Calculated properties

1. Si vacancy with 3 N in place of 3 C beside it near the interface of nitrided SiO2 on the polar faces of 4H-SiC, nitrided SiO2/4H-SiC interface 1 (Si face, (0001)), 3.2 Å into the 4H-SiC: r2SCAN meta-GGA (remark: one site in one model; shallow levels aren't counted) trap charge state in equilibrium with EF at Ev of 4H-SiC 1 e, q(EF = EC), 4H-SiC -1 e